Calculated properties

With r²SCAN, we obtain for a Zn atom (bonded to 4 O; 3.78 Å from the defect) at interstitial H (charge -1; as H on metal; nearest metals Zn at 1.7 Å, Ga at 1.8 Å, Zn at 2.7 Å, Ga at 2.9 Å and Zn at 3.0 Å) in amorphous-phase InGaZnO₄ (remark: such values missed their lab check; a learned potential made the glass; usually not the lowest form at this charge) a ⁶⁷Zn quadrupole coupling C_Q (eQV_zz/h) of -20.1 MHz and an asymmetry ηQ of the quadrupole coupling tensor of 0.71.